First-principles data

## SrBi2O6 in P-31m, +1.5% uniaxial strain along [0001]
PBEsol results
average lateral strain: -0.271 %

## YbMn2SbBi in P3m1, No. 156, -0.8% uniaxial strain along [0001]
PBEsol results
average lateral strain: 0.282 %

## ScNaF4 (scandium sodium fluoride) in R-3m, No. 166, +1.6% uniaxial strain along [0001]
PBE results
average lateral strain: -0.288 %

## hexagonal diplatinum silicide, +1.2% uniaxial strain along [0001]
r2SCAN results
average lateral strain: -0.429 %